DFT (PBEsol) gives Al₄AsSb₃ [Pmm2] a bulk modulus of 57 GPa. MACE-MPA-0 (machine-learned potential) gives ScGaCO [P6₃mc] a bulk modulus of 168 GPa. DFT (PBEsol) gives SrMgS₄ [I222] a bulk modulus of 51 GPa. DFT (PBEsol) gives ScMgPd₆ [P4/mmm] a bulk modulus of 159 GPa. DFT (PBEsol) predicts that Zr₃Pd₄Bi₂As₂ [I4̄2m] has a bulk modulus of 110 GPa. MACE-MPA-0 (machine-learned potential) predicts that TiNiCuAl [F4̄3m] has a bulk modulus of 150 GPa. DFT (PBEsol) predicts that YGaAl₂N₄ [Cm] has a bulk modulus of 161 GPa. r2SCAN meta-GGA predicts that Ca2CdC3N6 [C2/m] has a bulk modulus of 82 GPa. rVV10 predicts that MoSeTe [Pm] has a bulk modulus of 41 GPa. PET-OMAD-S+D3(BJ) (machine-learned potential) gives Cs₂SiClBr₅ [I4mm] a bulk modulus of 16 GPa. DFT (PBEsol) predicts that In₂GaP₂Bi [Cm] has a bulk modulus of 56 GPa. PET-OMat-S (machine-learned potential) gives Fe₈In [I4/mmm] a bulk modulus of 125 GPa. DFT (PBEsol) predicts that RhCu₂In [P4/mmm] has a bulk modulus of 166 GPa. DFT (PBEsol) gives HfZrCN [Pmn21] a bulk modulus of 232 GPa. DFT (PBEsol) gives Cd2Hg2SeS3 [C2] a bulk modulus of 58 GPa. DFT (PBEsol) predicts that CdInGaSnAs₄ [I4̄] has a bulk modulus of 58 GPa. PET-OMAD-S (machine-learned potential) gives Na₂BaSrBi₂ [P4̄m2] a bulk modulus of 18 GPa. EAM (force field) gives Pt₃Au₂Cu [P3̄m1] a bulk modulus of 205 GPa. HSE06 hybrid DFT predicts that TaRh₂Zn [Pmmm] has a bulk modulus of 208 GPa. DFT (PBEsol) predicts that CdZn₅S₃Se₃ [P3m1] has a bulk modulus of 68 GPa. DFT (PBEsol) predicts that Pb4SSe3 [P4/mmm] has a bulk modulus of 55 GPa. DFT (PBEsol) gives K₂HSBr [P2₁/m] a bulk modulus of 15 GPa. PET-OMAD-S (machine-learned potential) gives LaIr2B2N [I4/mmm] a bulk modulus of 204 GPa. DFT (PBEsol) gives Cu₆ZnGe [P6̄m2] a bulk modulus of 151 GPa.